Simulation summary

La–Al co-doped polar o-phase ZrO2 (Pca2_1) with La on 6.25% and Al on 6.25% of cation sites, compensated by vacancies on 3.12% of O sites (zero pressure, one Zr28La2Al2O62 SQS) was studied in r²SCAN+rVV10 (remark: the polar phase is strongly distorted), where its average transverse effective charge Z*T of La equals 4.25 e, its average transverse effective charge Z*T of Zr equals 5.29 e, its average transverse effective charge Z*T of Al equals 3.22 e and its average transverse effective charge Z*T of O equals -2.63 e.
Within r²SCAN+rVV10, monoclinic (P21/c) Hf0.5Zr0.5O2 with La on 12.5% of the cation sites and compensating vacancies on 3.12% of the O sites (clamped to the polar phase's (001) plane at -2% biaxial strain, in its own lowest orientation, one quasi-random Hf14Zr14La4O62 cell) is found to have an average transverse effective charge Z*T of La of 4.31 e, an average transverse effective charge Z*T of Hf of 5.15 e, an average transverse effective charge Z*T of Zr of 5.21 e and an average transverse effective charge Z*T of O of -2.62 e.
Within r²SCAN+rVV10, Hf0.5Zr0.5O2:La (Pca2₁, 6.25% cation-site substitution, 1.56% of O sites vacant for charge balance) ((111) growth plane, +2% biaxial strain, disorder represented by a single quasi-random Hf15Zr15La2O63 supercell) is found to have an average transverse effective charge Z*T of La of 4.27 e, an average transverse effective charge Z*T of Hf of 5.23 e, an average transverse effective charge Z*T of Zr of 5.29 e and an average transverse effective charge Z*T of O of -2.64 e.
ZrO2:La (Pca2₁, 6.25% cation-site substitution, 1.56% of O sites vacant for charge balance) ((111) growth plane, -2% biaxial strain, disorder represented by a single quasi-random Zr30La2O63 supercell) was studied in r²SCAN+rVV10, where its average transverse effective charge Z*T of La equals 4.33 e, its average transverse effective charge Z*T of Zr equals 5.35 e and its average transverse effective charge Z*T of O equals -2.68 e.
Within r²SCAN+rVV10, La–Si co-doped polar o-phase ZrO2 (Pca2_1) with La on 12.5% and Si on 6.25% of cation sites, compensated by vacancies on 3.12% of O sites (zero pressure, one Zr26La4Si2O62 SQS) (remark: the polar phase is strongly distorted) is found to have an average transverse effective charge Z*T of La of 4.27 e, an average transverse effective charge Z*T of Zr of 5.30 e, an average transverse effective charge Z*T of Si of 3.63 e and an average transverse effective charge Z*T of O of -2.62 e.
Within r²SCAN+rVV10, tetragonal Hf0.5Zr0.5O2 (P42/nmc) whose cation sites are 6.25% La and 3.12% Ti and whose O sites are 1.56% vacant for charge compensation (zero pressure, one Zr15Hf14La2TiO63 SQS) (remark: the tetragonal cell is distorted, and is tetragonal only on average) is found to have an average transverse effective charge Z*T of La of 4.25 e, an average transverse effective charge Z*T of Hf of 5.29 e, an average transverse effective charge Z*T of Zr of 5.38 e, an average transverse effective charge Z*T of Ti of 4.78 e and an average transverse effective charge Z*T of O of -2.67 e.
Within r²SCAN+rVV10, HfO2:La (Pca2₁, 18.8% cation-site substitution, 4.69% of O sites vacant for charge balance) (zero pressure, one Hf26La6O61 SQS) (remark: the polar phase is strongly distorted) is found to have an average transverse effective charge Z*T of La of 4.23 e, an average transverse effective charge Z*T of Hf of 5.13 e and an average transverse effective charge Z*T of O of -2.60 e.
Within r²SCAN+rVV10, La,Nb-codoped polar orthorhombic HfO2 (Pca2₁) with 3.12% La and 3.12% Nb on the cation sites (zero pressure, one Hf30LaNbO64 SQS) is found to have an average transverse effective charge Z*T of La of 4.34 e, an average transverse effective charge Z*T of Hf of 5.22 e, an average transverse effective charge Z*T of Nb of 6.14 e and an average transverse effective charge Z*T of O of -2.61 e.
tetragonal (P42/nmc) ZrO2 with La on 12.5% of the cation sites and compensating vacancies on 3.12% of the O sites, with the dopants clustered on neighbouring sites (relaxed lattice, Zr28La4O62 simulation cell) was studied in r²SCAN+rVV10 (remark: the tetragonal cell is distorted, and is tetragonal only on average; the atoms moved further after the cell was relaxed, which leaves some stress), where its average transverse effective charge Z*T of La equals 4.21 e, its average transverse effective charge Z*T of Zr equals 5.39 e and its average transverse effective charge Z*T of O equals -2.71 e.
monoclinic Hf0.5Zr0.5O2 (P21/c) alloyed with La and Nb at 12.5% and 12.5% of the metal sites, respectively (zero pressure, one Hf12Zr12La4Nb4O64 SQS) was studied in r²SCAN+rVV10 (remark: the monoclinic phase is strongly distorted), where its average transverse effective charge Z*T of La equals 4.31 e, its average transverse effective charge Z*T of Hf equals 5.26 e, its average transverse effective charge Z*T of Zr equals 5.30 e, its average transverse effective charge Z*T of Nb equals 6.18 e and its average transverse effective charge Z*T of O equals -2.63 e.
Within r²SCAN+rVV10, monoclinic ZrO2 (P21/c) alloyed with La and Nb at 12.5% and 12.5% of the metal sites, respectively (zero pressure, one Zr24La4Nb4O64 SQS) is found to have an average transverse effective charge Z*T of La of 4.32 e, an average transverse effective charge Z*T of Zr of 5.37 e, an average transverse effective charge Z*T of Nb of 6.34 e and an average transverse effective charge Z*T of O of -2.68 e.
La,Ta-codoped polar orthorhombic Hf0.5Zr0.5O2 (Pca2₁) with 12.5% La and 12.5% Ta on the cation sites (zero pressure, one Hf12Zr12La4Ta4O64 SQS) was studied in r²SCAN+rVV10 (remark: the polar phase is strongly distorted), where its average transverse effective charge Z*T of La equals 4.29 e, its average transverse effective charge Z*T of Hf equals 5.28 e, its average transverse effective charge Z*T of Zr equals 5.39 e, its average transverse effective charge Z*T of Ta equals 6.17 e and its average transverse effective charge Z*T of O equals -2.66 e.
HfO2:La (Pca2₁, 6.25% cation-site substitution, 1.56% of O sites vacant for charge balance) ((001) growth plane, +2% biaxial strain, disorder represented by a single quasi-random Hf30La2O63 supercell) was studied in r²SCAN+rVV10, where its average transverse effective charge Z*T of La equals 4.26 e, its average transverse effective charge Z*T of Hf equals 5.17 e and its average transverse effective charge Z*T of O equals -2.60 e.
Within r²SCAN+rVV10, monoclinic (P21/c) Hf0.5Zr0.5O2 with La on 6.25% of the cation sites, Ge on 3.12% of the cation sites and compensating vacancies on 1.56% of the O sites (stress-free, one quasi-random Zr15Hf14La2GeO63 cell) is found to have an average transverse effective charge Z*T of La of 4.31 e, an average transverse effective charge Z*T of Hf of 5.17 e, an average transverse effective charge Z*T of Zr of 5.23 e, an average transverse effective charge Z*T of Ge of 4.44 e and an average transverse effective charge Z*T of O of -2.60 e.
Within r²SCAN+rVV10, polar orthorhombic (Pca21) ZrO2 with La on 3.12% of the cation sites and Ta on 3.12% of the cation sites (stress-free, one quasi-random Zr30LaTaO64 cell) is found to have an average transverse effective charge Z*T of La of 4.36 e, an average transverse effective charge Z*T of Zr of 5.38 e, an average transverse effective charge Z*T of Ta of 6.30 e and an average transverse effective charge Z*T of O of -2.69 e.